Simulation summary

1. Na$_2$Ca$_2$AsP [P$\bar{4}$m2]: DFT (PBEsol) B$_0$ 37 GPa